First-principles data

## amorphous In-Zn oxide (In:Zn = 5:1), In atom (bonded to 5 O; 3.87 Å from the defect) at an O vacancy (charge +2; the missing O was bonded to 3 In; nearest metals In at 1.9 Å, In at 2.1 Å, In at 3.0 Å, In at 3.6 Å and In at 3.7 Å)
DFT (r2SCAN) results
remark: such values missed their lab check, which had only other elements; a learned potential made the glass; includes a lasting rearrangement of the glass
quadrupole coupling C_Q of ¹¹⁵In: -182 MHz
field-gradient asymmetry η: 0.15

## bare (111)-oriented rhodium surface, ordered monolayer of the phosphonic acid C4H11O3P (R-PO(OH)2 → RPO3* + H2, R = butyl), 3.22 molecules per nm², 1 per cell
r2SCAN+rVV10 on rev-vdW-DF2 geometries results
remark: this kind of calculation missed its lab check; such changes were mostly too negative
change in work function on coating: -0.57 eV

## amorphous In-Zn oxide (In:Zn = 2:1), 11 non-hydroxyl O atoms (those within 4 Å of the defect) at interstitial H (charge -1; as a hydroxyl; nearest metals In at 2.4 Å, In at 2.6 Å, Zn at 2.7 Å, Zn at 2.7 Å and In at 2.8 Å)
DFT (r2SCAN) results
remark: not checked against measurements; a learned potential made the glass; it may ionize in a larger cell; metals trap two of the electrons, and in HSE06 such forms are almost never as stable as charge +1; without the cell's charged background, about 0.2 eV higher per unit of positive charge
mean initial-state O 1s binding-energy shift (relative to the same atoms without the defect): 0.00 eV

## (101)-oriented alpha-cristobalite SiO2 with 4.9 Q3 Si-OH surface sites per nm², band of the Ge-O stretch of OH bonded to Ge (mixed with the torsion of OH bonded to Ge; one mode per cell) at the reacting site after the step Ge-O-H* + HfCl4 → Ge-O-HfCl3* + HCl (earlier: GeCl4 binds at O-H and loses Cl as HCl, then H2O replaces the grafted group's Cl with OH, releasing HCl (three times)), 1.6 nm² cell
rev-vdW-DF2 results
remark: the product may have lower forms
mean length of the stretching bonds: 1.749 Å

## monoclinic ZrO2, Li(Zr) center, charge -1, C1 symmetry, atom: the defect's Li, with 5 O as neighbours
DFT (r2SCAN) results
single-atom (Einstein) wavenumber (stiffest axis, with all other atoms held): 403 cm-1
single-atom (Einstein) wavenumber (middle axis, with all other atoms held): 321 cm-1
single-atom (Einstein) wavenumber (softest axis, with all other atoms held): 246 cm-1

## bare W(110), band of the bend of CH bonded to two C and two W (mixed with the bend of CH bonded to two C and W; the highest in wavenumber of 5 such; 2 modes per cell) at the reacting site after the step RuCp2 → Ru(C5H5)* + C5H5*, 1.1 nm² cell
DFT (PBEsol) results
remark: such values missed their lab check in r2SCAN+rVV10; the product may have lower forms
harmonic wavenumber (intensity-weighted mean): 1247 cm-1

## amorphous Zr2Al2O7, reaction Zr-O + NH3 → Zr-NH2 + H-O of one molecule with one Zr-O bond, at one 2.17 Å bond picked for a low transition state, with the attacked Zr bonded to 7 O, and the leaving O to 1 Al and 2 Zr at angles of 99° and 138° to the bond
r2SCAN+rVV10 results
remark: a learned potential made the glass
zero-point correction to the energy of the molecule beside the bond before it reacts (relative to the free gas and the empty glass): 0.17 eV

## O_i point defect near the interface of a-La2O3 on a-SiO2, 4.4 Å into the amorphous La2O3 from interface 1, bonded to 2 La + 1 Si at charge +2, bonded to 2 La + 1 Si at charge -2
hybrid DFT (HSE06) results
remark: one site in one model; a metastable level; includes a wider rearrangement of the stack; the defect moves or rebonds away from this site; this method missed its lab check; includes rebonding
mass-weighted displacement ΔQ between the charge states (0/-1): 14.3 amu^½ Å

## hydroxylated α-Al2O3(0001), with 15.3 bridging OH per nm², band of the O-H stretch of hydrogen-bonded OH bonded to two Al (one mode per cell) at the reacting site before the step Ru(chd)(CO)3 → Ru(chd)(CO)2* + CO (chd = 1,3-cyclohexadiene), 1.4 nm² cell
rev-vdW-DF2 results
remark: such values missed their lab check in r2SCAN+rVV10
harmonic wavenumber: 3429 cm-1

## amorphous phase of In-Ga-Zn-O with 1:1:2 cation stoichiometry, Zn atom (bonded to 4 O; to 5 O without the defect; 2.33 Å from the defect) at an O vacancy (charge +2; the missing O was bonded to 1 Ga and 3 Zn; nearest metals Zn at 2.1 Å, Zn at 2.3 Å, Ga at 2.9 Å, Zn at 2.9 Å and Zn at 3.4 Å)
DFT (r2SCAN) results
remark: such values missed their lab check; a learned potential made the glass
quadrupole coupling C_Q of ⁶⁷Zn: -16.3 MHz
field-gradient asymmetry η: 0.89

## perovskite CaTiO3 with 2 Er substituting for Ti and 1 O vacancy per 8 formula units, lowest arrangement found, stress-free, space group P1
r2SCAN+rVV10 results
remark: not checked against measurements; 4f levels left out
share of O in the valence band edge: 0.93
share of Ti in the conduction band edge: 0.85
share of O in the conduction band edge: 0.10

## amorphous InGaZnO4 with 6.9 OH groups/nm², surface O atom (bonded to Ga, and to W of the adsorbate; 0.6 Å below the adsorbate-free surface's top heavy atom) beside the adsorbed product of the step O-W(NtBu)2(NMe2)* + H2O → O-W(NtBu)2(OH)* + HNMe2 (earlier: W(NtBu)2(NMe2)2 binds at O-H and loses NMe2 as HNMe2), coverage 0.86 per nm²
r2SCAN ΔSCF on r2SCAN+rVV10 geometries results
remark: its lab check passed, but had no case like this; one small patch, and a learned potential made the glass; the surface is metastable, as it has a lower form; the product may have lower forms
core-level O 1s binding energy (from the vacuum level of the adsorbate-free surface, calibrated to one measured line): 535.45 eV
core-level O 1s binding-energy shift (relative to the substrate's own line): 0.90 eV
initial-state part of the O 1s shift (relative to the substrate's own line): 0.72 eV
final-state (screening) part of the O 1s shift (relative to the substrate's own line): 0.18 eV

## amorphous In-Ga oxide (In:Ga = 1:2), Ga atom (bonded to 4 O; 3.54 Å from the defect) at an O vacancy with one H 4.3 Å away (charge +1; as H on metal; the missing O was bonded to 1 In and 2 Ga; the metals nearest to the vacant site are Ga at 1.9 Å, In at 2.0 Å, Ga at 2.3 Å, In at 2.9 Å and Ga at 3.5 Å)
HSE06 on r2SCAN geometries results
remark: such values missed their lab check; a learned potential made the glass
quadrupole coupling C_Q of ⁷¹Ga: 13.0 MHz

## amorphous phase of In-Ga-Zn-O with 1:4:1 cation stoichiometry, O atom (of a hydroxyl; neighbours Ga at 2.02 Å (which has 5 O), Zn at 2.04 Å (3 O), In at 2.29 Å (6 O); H at 0.974 Å; 0.97 Å from the defect) at interstitial H (charge -1; as a hydroxyl; nearest metals Zn at 2.3 Å, Ga at 2.3 Å, In at 2.5 Å, Ga at 2.8 Å and Ga at 3.0 Å)
LAK ΔSCF on r2SCAN geometries results
remark: a learned potential made the glass; metals trap two of the electrons, and in HSE06 such forms are almost never as stable as charge +1; without the cell's charged background, about 0.2 eV higher per unit of positive charge
core-level O 1s binding-energy shift (relative to its element's mean in the defect-free film): 1.43 eV

## Ru(0001), with a full layer of H in fcc hollows, surface Ru atom (bonded to 4 H and 9 Ru, and to Si of the adsorbate; 0.3 Å above the adsorbate-free surface's top heavy atom; one of 2 alike) beside intact adsorbed SiH2(NHtBu)2, coverage 0.63 per nm²
r2SCAN+rVV10 results
remark: at best metastable, as a reacted form is lower
shortest bond length Ru-H: 1.66 Å
longest bond length Ru-H: 1.92 Å
shortest bond length Ru-Ru: 2.71 Å
longest bond length Ru-Ru: 2.89 Å
bond length Ru-Si (to the adsorbate): 2.45 Å

## dissociation CH3CH2I* → C2H5* + I* on the Mo(110) surface precovered with 1.1 toluene molecules per nm², 1.75 nm² cell
harmonic transition-state theory on rev-vdW-DF2 results
remark: this method missed its lab check on clean surfaces' barriers; further bonds break past the saddle
log10 of the forward rate constant in s⁻¹ (200 °C): 12.4
log10 of the forward rate constant in s⁻¹ (300 °C): 12.5
log10 of the forward rate constant in s⁻¹ (400 °C): 12.5
log10 of the backward rate constant in s⁻¹ (300 °C, per site at unit coverages): -5.4

## a single Al adatom on Ti(0001) under 1.5% of biaxial compression
r2SCAN+rVV10 results
remark: this method missed its lab check on metal adatoms
adsorption energy from the free atom (negative if bound): -3.814 eV

## O vacancy in amorphous Ga–Zn–O with a cation ratio Ga:Zn of 5:1, 174-atom sample no. 5
DFT (r2SCAN) results
remark: a learned potential made the glass; not checked against measurements; corrected for the glass's own relaxation
long-range migration barrier from the deepest site (charge +2): 1.48 eV

## orthorhombic PbZrO3 (Pbam), Au(Pb) center, on the 4h site with 8 O neighbours at a mean 2.73 Å, in the growth that favours it most, with chemical potentials relative to the elements of 0 eV for Au and -1.39 eV for Pb
r2SCAN with HSE06 band edges results
remark: not checked against measurements
formation energy with Fermi level in mid gap: 1.63 eV

## excess fluorine atom in a-Ru80P20, mean over cells
DFT (r2SCAN) results
remark: not checked against measurements; a most stable site has a host atom moved to another place, and a lower one may have been missed; leaves out a cell with no converged saddle; a learned potential made the glass
zero-point correction to the activation energy of diffusion: 0.00 eV

## AlN(10-10) with 1 ML of NH2 on Al and 1 ML of H on N (1 ML = one per top-layer atom of that element), C atom (in C5H7O2, which has no bond to the surface; bonded to 3 H and C; one of 2 alike) of reacted acetylacetone (enol) (split into C5H7O2 (with no bond to the surface) and H (on N)), coverage 1.08 per nm²
r2SCAN ΔSCF on r2SCAN+rVV10 geometries results
remark: not checked against measurements; other products may be lower
core-level C 1s binding-energy shift (relative to C bonded to 3 H and C in gaseous Hacac, a mean over 2 such atoms): -1.76 eV
initial-state part of the C 1s shift (relative to C bonded to 3 H and C in gaseous Hacac, a mean over 2 such atoms): -0.66 eV
final-state (screening) part of the C 1s shift (relative to C bonded to 3 H and C in gaseous Hacac, a mean over 2 such atoms): -1.10 eV

## HfZrO4 (Pc), Zn(Hf) center, net spin 1 μB at charge -1 and 0 μB at charge -2
DD-r2SCAN results
remark: one charge is never the lowest (negative U); such values missed their lab check
vertical emission energy if radiative (electron capture at charge -1): 3.41 eV
vertical photoionization energy (electron release from charge -2): 6.05 eV

## intermediate in the aqueous cleavage of the Ge-O bond of Ge(GeH3)3-OGeH3 (a cluster model of germanium's native oxide) by HF with H3O⁺, 3 further explicit waters, etchant at 1 mol/L, its parts already together, associative path; at this point: adduct
ωB97M-V/SMD//B3LYP-D4 results
Ge-O Wiberg bond order (bond to the leaving group): 0.20
intrinsic atomic orbital charge on the central Ge: 0.42 e
intrinsic atomic orbital charge on the leaving O: -0.81 e
Ge-F Wiberg bond order (new bond): 0.39

## the reaction HN(CH3)2* → N(CH3)2* + H* on Al/Ru-terminated RuAl(110)
RPBE//rev-vdW-DF2 results
activation barrier from the adsorbed reactant: 1.12 eV
energy of the transition state relative to the gas-phase reactant: 0.66 eV